Computed values

With transition-state theory on rev-vdW-DF2//r2SCAN+rVV10 (no better than guessing on published processes), we obtain for the initial uptake of bis(cyclopentadienyl)dimethylhafnium after the inhibitor butanal (100 Pa; a layer with a one-molecule gap in each cell wherever it stays) on clean W(110) vs. a-Si3N4 bearing 4.3 NH2/nm² and 4.3 NH/nm² (p_precursor = 10 Pa) (remark: this method missed its lab check on sticking probabilities; first steps on ideal surfaces, not a film's selectivity; one patch of a glass that a learned potential made; the slab has a lower form; this approach missed its lab check on selectivity; uptake on W(110) is rough) a base-10 logarithm of the uptake rate on W(110) relative to Si3N4 at 150 °C of 5.7 and a base-10 logarithm of the uptake rate on W(110) relative to Si3N4 at 250 °C of 4.7.